First-principles data

Formula & System & Method & Remark & Result \\
\hline
cleavage of Al(CH3)2Cl* into Al(CH3)2* and Cl* on the (110) face of Al/Ni-terminated NiAl predosed with 1.2 iPr-dad per square nanometre & 1.64 nm² cell, iPr-dad: 1,4-diisopropyl-1,4-diazabutadiene & harmonic transition-state theory on r²SCAN+rVV10//rev-vdW-DF2 & the same calculation in rev-vdW-DF2 missed its lab check on clean surfaces' barriers; the saddle has no imaginary mode on a rigid slab; may be too fast, as any rise to the separated fragments isn't counted & log10 of the rate constant of the forward reaction in s⁻¹ at 200 °C 11.6; log10 of the rate constant of the forward reaction in s⁻¹ at 300 °C 11.8; log10 of the rate constant of the forward reaction in s⁻¹ at 400 °C 12.0; log10(sr) at 300 °C, with sr the reactive sticking coefficient without blocking by the layer 0.0 \\
SiH2I2(a) → SiH2I(a) + I(a) on Si-terminated Mo3Si(110) predosed to a coverage of 8.9 Cl atoms/nm² & A = 1.35 nm² & harmonic transition-state theory on RPBE//rev-vdW-DF2 & it may split as it lands; the layer rearranges into a higher form than its reference, and a lower one may exist; the reactant is unbound in this method, so this means little & log10 of the rate constant of the forward reaction in s⁻¹ at 200 °C -34.5; log10 of the rate constant of the forward reaction in s⁻¹ at 300 °C -26.4; log10 of the rate constant of the forward reaction in s⁻¹ at 400 °C -20.7 \\